* 2H-CuAlO2 in P6_3/mmc, no. 194: r2SCAN calculated density 5.14 g/cm^3, decomposition energy (negative if stable) -30 meV/atom, cohesion energy 5.58 eV/atom; vs expt.: CuAlO2 (rhombohedral, R-3m): density 5.104 g/cm³ (X-ray)
* MnP-type RhSi: phonons alone in PBEsol, at 300 K 300 K mean free path of conduction electrons 6.5 nm
* monoclinic MgIn2Se4 in P2_1/m, no. 11: r²SCAN+rVV10 computed electronic band gap 1.44 eV
* MgIrSb in P63/mmc: r²SCAN, intrinsic part, bands filled at 300 K spin Hall conductivity (r2SCAN) 362 ħ/e S/cm, SHC for spin along the spin-current direction (r2SCAN) 153 ħ/e S/cm
* BPS4 in I222: r²SCAN+rVV10, averaged at 300 K ⟨mh*⟩ 1.619 m0
* Ca4GeSeS4 in I4: HSE06 volume 23.3 Å³ per atom
* tetragonal CeTh2O4Se2 in I4/mmm, no. 139: r2SCAN volume 17.3 Å³ per atom
* Pd5GaSn2 in I4/mcm: r2SCAN ΔHf -0.53 eV/atom